DFT results

Within GFN1-xTB (tight binding), wurtzite carborundum (-3% uniaxial strain along [1-100]) is found to have a strain-induced change in total energy of 11.49 meV/atom and a uniaxial stress σ (positive in tension) of -10.84 GPa.
ZnCdLi2F6 [R3] (-1.5% biaxial strain in the (11-20) plane) was studied in SevenNet-l3i5 (machine-learned potential), where its strain-induced change in total energy equals 1.484 meV/atom and its direction-averaged in-plane stress σip (positive for tension) equals -1.373 GPa.
Within PET-OMAD-S (machine-learned potential), Ti3TaSi4 [Pmmm] (+1.6% uniaxial strain along [100], other dimensions held) is found to have a strain-induced change in total energy of 2.453 meV/atom and a uniaxial stress σ (positive in tension) of 3.426 GPa.
Within PET-OMAD-S (machine-learned potential), cubic aluminum monophosphide (+2.25% shear strain between [110] and [001]) is found to have a strain-induced change in total energy of 1.866 meV/atom and a σ_shear of 1.274 GPa.
SnTiBa2O6 [P4/mmm] (+1.2% biaxial strain in the (001) plane) was studied in DFT-PBEsol, where its strain-induced change in total energy equals 3.546 meV/atom and its direction-averaged in-plane stress σip (positive for tension) equals 3.718 GPa.
Within optB88-vdW, MoSTe [R3m] (-0.8% biaxial strain in the (0001) plane) is found to have a strain-induced change in total energy of 1.859 meV/atom and a direction-averaged in-plane stress σip (positive for tension) of -1.641 GPa.
BST 50/50 [P4/mmm] (-2.4% uniaxial strain along [110], other dimensions held) was studied in rigid-ion Morse (force field), where its strain-induced change in total energy equals 7.417 meV/atom and its uniaxial stress σ (positive in tension) equals -8.191 GPa.
Within PET-MAD-S 1.6+D3(BJ) (machine-learned potential), In2Ga3YN6 [P3m1] (+0.75% biaxial strain in the (0001) plane) is found to have a strain-induced change in total energy of 1.296 meV/atom and a direction-averaged in-plane stress σip (positive for tension) of 1.985 GPa.
Si8CGe7 [Amm2] (+2% uniaxial strain along [100]) was studied in PET-MAD-S 1.6 (machine-learned potential), where its strain-induced change in total energy equals 3.181 meV/atom and its uniaxial stress σ (positive in tension) equals 2.565 GPa.
ordered Cd0.5Zn0.5Te [R3m] (-3.6% biaxial strain in the (0001) plane) was studied in bond-order (force field), where its strain-induced change in total energy equals 17.46 meV/atom and its direction-averaged in-plane stress σip (positive for tension) equals -2.780 GPa.
Within PET-OMat-S (machine-learned potential), TiZr2HfN4 [Pmm2] (+2% uniaxial strain along [100]) is found to have a strain-induced change in total energy of 5.444 meV/atom and a uniaxial stress σ (positive in tension) of 7.486 GPa.
ordered Cd0.6Hg0.4Te [R3m] (+1% biaxial strain in the (100) plane) was studied in Stillinger-Weber (force field), where its strain-induced change in total energy equals 1.554 meV/atom and its direction-averaged in-plane stress σip (positive for tension) equals 0.723 GPa.
TiZrBa2O6 [P4/mmm] (+2% biaxial strain in the (001) plane, other dimensions held) was studied in SevenNet-0 (machine-learned potential), where its strain-induced change in total energy equals 12.60 meV/atom and its direction-averaged in-plane stress σip (positive for tension) equals 6.751 GPa.
silicon(IV) oxide [C2/c] (+1.6% uniaxial strain along [001]) was studied in BKS (force field) (remark: doubtful: it relaxed to a cell whose proportions differ from the given one's by over 8%), where its strain-induced change in total energy equals 0.826 meV/atom and its uniaxial stress σ (positive in tension) equals 1.228 GPa.
Within GFN1-xTB (tight binding), ordered Ge0.5Si2.5N4 [I-4] (-3% uniaxial strain along [110], other dimensions held) is found to have a strain-induced change in total energy of 10.90 meV/atom and a uniaxial stress σ (positive in tension) of -11.03 GPa.
Within PET-MAD-S 1.6 (machine-learned potential), α-trisilicon tetranitride (+2.4% uniaxial strain along [11-20]) is found to have a strain-induced change in total energy of 6.371 meV/atom and a uniaxial stress σ (positive in tension) of 8.164 GPa.